First-principles data

TaWMoC<sub>2</sub> in R3m, rhombohedral by PET-MAD-S 1.6 (machine-learned potential) -> volume 12.0 Å³/atom